* reaction Mo(CH2CHCH2)Cp(CO)2* → MoCp(CO)2* + CH2CHCH2* on Mo(110) precovered with 4.6 O per nm², in-plane cell area 1.75 nm²: r2SCAN+rVV10//rev-vdW-DF2 (remark: the same calculation in rev-vdW-DF2 missed its lab check on clean surfaces' barriers; any barrier to entering the layer is left out) Ea,app (from the gas-phase reactant) -4.88 eV
* dissociation of adsorbed RuOF4 into adsorbed RuOF3 and F on O-precovered Ru(0001) (9.8 O atoms per nm²), in-plane cell area 1.02 nm²: RPBE//rev-vdW-DF2 (remark: the barrier may be too high, as the path starts above the reactants' lowest state; the layer rearranges into a higher form than its reference, and a lower one may exist; the path may rise further; only an estimate, as no saddle converged) Ea,app (from the gas-phase reactant) 0.71 eV
* RhH(CO)4* → Rh(CO)4* + H* on Rh(111) precovered with 6.0 CO/nm², in-plane cell area 1.01 nm²: optB88-vdW//rev-vdW-DF2 (remark: the same calculation in rev-vdW-DF2 missed its lab check on clean surfaces' barriers; the layer rearranges into a higher form than its reference, and a lower one may exist; any barrier to entering the layer is left out) Ea,app (from the gas-phase reactant) -3.04 eV